At the r2SCAN level, Nb<sub>4</sub>Mn<sub>2</sub>Rb<sub>2</sub>O<sub>13</sub> (#12) shows a net magnetic moment μ of 0.48 μB per atom.
According to mBEEF, FeCu<sub>2</sub>GeSe<sub>4</sub> (#31) (remark: not the ground state; doubtful: it includes the strain energy of another functional's geometry) has a formation energy per atom of -0.25 eV atom⁻¹.
At the WC level, BAl<sub>2</sub>N<sub>2</sub>As (#156) shows a conduction-band effective mass of 0.27 mₑ.
At the Stillinger-Weber (force field) level, Hg2SeTe (R3m) shows a bulk modulus B of 46 GPa.
According to PET-OMat-S (machine-learned potential), Ga<sub>5</sub>NAs<sub>3</sub>Sb (#160) has a bulk modulus B of 59 GPa.
At the MS-B86bl level, BaFeO2H (P4/mmm) (spins parallel) shows a net magnetic moment μ of 0.67 μB per atom.
At the r2SCAN+SOC level, Ba2SrY3Ag3Al3 (Imm2) (on the lattice of Ba2SrY3Ag3In3) shows a calculated band gap of 0.00 eV.
According to PBEsol, NpCu4Al8 (I4/mmm) (+1.5% biaxial strain in the (001) plane) (remark: doubtful) has a net magnetic moment μ of 0.33 μB per atom.